DFT results

Within PBE0-D3(BJ)/SMD//B3LYP-D4 with 12 explicit outer waters, the complexation reaction [MoO2(OH)2(H2O)] + C2H5NO2 ⇌ [MoO2(C2H4NO2)(OH)(H2O)] + H2O in aqueous medium (ligand, in any protonation state: acetohydroxamate) (remark: not checked against measurements, and ωB97M-V/SMD's mean absolute error on binding constants is 1.8 log units) is found to have a log Keq at 25 °C of 7.7. the aqueous equilibrium [Sb(OH)3] + NH2OH ⇌ [Sb(NH2OH)(OH)3] (ligand, in any protonation state: hydroxylamine) was studied in r²SCAN-D4/SMD//B3LYP-D4 with no outer waters (remark: not checked against measurements, and ωB97M-V/SMD's mean absolute error on binding constants is 8.1 log units), where its log Keq at 25 °C equals -1.7. Within DLPNO-CCSD(T)/CBS//B3LYP-D4 plus ωB97M-V/SMD solvation with no outer waters, the aqueous equilibrium [TaO(OH)3(H2O)2] + C2H5NO2 ⇌ [TaO(C2H4NO2)(OH)2(H2O)] + 2 H2O (ligand, in any protonation state: glycinate) (remark: not checked against measurements, and ωB97M-V/SMD's mean absolute error on binding constants is 8.1 log units) is found to have a log Keq at 25 °C of 7.1. the complexation reaction [GeF2(OH)2(H2O)2] + HF ⇌ [GeF3(OH)(H2O)2] + H2O in aqueous medium was studied in LC-ωPBE-D3(BJ)/SMD//B3LYP-D4 with no outer waters (remark: not checked against measurements, and ωB97M-V/SMD's mean absolute error on binding constants is 8.1 log units), where its log Keq at 25 °C equals 6.5. the aqueous equilibrium [VO(OH)3] + H2O2 + H2O ⇌ [VO(O2)(OH)(H2O)3] (ligand, in any protonation state: peroxide) was studied in ωB97M-V/SMD//B3LYP-D4 with no outer waters (remark: not checked against measurements, and ωB97M-V/SMD's mean absolute error on binding constants is 8.1 log units), where its log Keq at 25 °C equals -4.7 and its standard molar Gibbs energy of reaction at 25 °C equals 26.9 kJ mol⁻¹. Within PBE0-D3(BJ)/SMD//B3LYP-D4 with no outer waters, the complexation reaction [WO2(C3H3O4)(OH)(H2O)] + C3H4O4 ⇌ [WO2(C3H3O4)2(H2O)] + H2O in aqueous medium (ligand, in any protonation state: malonate) (remark: not checked against measurements, and ωB97M-V/SMD's mean absolute error on binding constants is 8.1 log units) is found to have a log Keq at 25 °C of -4.1. Within PBE0-D3(BJ)/SMD//B3LYP-D4 with 12 explicit outer waters, the complexation reaction [TaF(OH)4(H2O)] + HF ⇌ [TaF2(OH)3(H2O)] + H2O in aqueous medium (remark: not checked against measurements, and ωB97M-V/SMD's mean absolute error on binding constants is 1.8 log units) is found to have a log Keq at 25 °C of 4.2. Within ωB97M-V/SMD//B3LYP-D4 with no outer waters, the aqueous equilibrium [WOF5]⁻ + HF ⇌ [WF6(OH)]⁻ (remark: not checked against measurements, and ωB97M-V/SMD's mean absolute error on binding constants is 8.1 log units) is found to have a log Keq at 25 °C of -11.9 and a standard molar Gibbs energy of reaction at 25 °C of 67.7 kJ mol⁻¹.